Calculated properties

## LaOs2GeSi [I4mm]
DFT (r2SCAN) results
shear modulus: 78 GPa
tensile modulus: 197 GPa

## ZrNbO₄ [C2/m]
DD-r²SCANH with spin-orbit coupling results
calculated electronic band gap: 1.43 eV

## Pt₁₄CuGe [P2]
DFT (r2SCAN) results
mass density: 19.77 g/cm^3
formation energy with respect to competing phases: 42 meV/atom
cohesive energy: 5.54 eV atom⁻¹
electronic density of states at the Fermi level N(EF): 1.18 per eV per atom

## Hf2Ti6N8Te [Cmmm], interstitial He
DFT (r2SCAN) results
remark: in a cell of 34 atoms
He binding energy (one added atom): -0.27 eV
relaxation volume of one He interstitial: 0.9 Å3

## PtCu₂Be₉ [P-4m2]
DFT (r2SCAN) results
calculated electronic band gap: 0.00 eV

## La₂BiN [R-3m]
r²SCAN+rVV10 results
mass density: 8.24 g/cm^3
formation energy with respect to competing phases: 305 meV/atom
cohesive energy: 5.17 eV atom⁻¹
electronic density of states at the Fermi level N(EF): 0.69 per eV per atom

## V4AlSi2As5 [Cmm2]
DFT (r2SCAN) results
mass density: 6.19 g/cm^3
formation energy with respect to competing phases: 254 meV/atom
cohesive energy: 4.14 eV atom⁻¹
electronic density of states at the Fermi level N(EF): 0.21 per eV per atom

## TiSnO₄ [Cmmm]
DFT (r2SCAN) results
equilibrium crystal shape (ECS) elongation: 1.16
flatness of the equilibrium crystal shape: 1.21
area fraction of the dominant facet family in the Wulff shape: 37 %
average surface energy γ_avg of the Wulff particle: 1.29 J/m2
formation energy ΔEf for a 5 nm crystallite: -2.455 eV atom⁻¹
sphericity (Wulff construction): 0.93

## (301)-oriented Cs₂GaReN₄ surface [I-4]
r²SCAN+rVV10 results
remark: perhaps lowered by a distortion
surface energy per unit area: 0.82 J/m2

## Sc4ZrN4 [C2/m], (201) surface
DFT (r2SCAN) results
surface energy per unit area: 1.77 J/m2

## zinc zirconate (ZnZrO₃) [R3c]
DD-r²SCANH with spin-orbit coupling results
calculated electronic band gap: 6.38 eV

## Ba₆RuTe₂ [Fm-3m]
r²SCAN+rVV10 results
volume per atom: 38.8 Å³ per atom

## La₃Sc₅O₁₂ [Pm]
hybrid DFT (HSE06) results
formation energy per atom: -3.63 eV atom⁻¹

## MgMo2O6 [P42/mnm], (110) surface
r²SCAN+rVV10 results
surface energy per unit area: 0.81 J/m2

## Ti4CuAu3 [Pmm2]
DFT (r2SCAN) results
maximum local magnetic moment: 0.92 μB
net magnetization: 0.00 T
magnitude of the spin polarization at the Fermi level: 0.00 %
energy advantage of parallel spin alignment over the best alternative arrangement: -9 meV per magnetic atom

## Sc₂Be₁₇ [R-3m], elements: metals
DFT (r2SCAN) results
ΔE for the lowest-energy site swap of two unlike atoms: 3.87 eV